When CH3CH2I adsorbed on ethylbenzene-precovered Ru(0001) (1.3 PhEt/nm²) (1.59 nm² cell, PhEt: ethylbenzene) is calculated with rev-vdW-DF2 (remark: this method missed its lab check on clean surfaces; the clean surface's cell may differ in width), the E_ads − E_ads(clean surface), positive if weaker is 0.20 eV.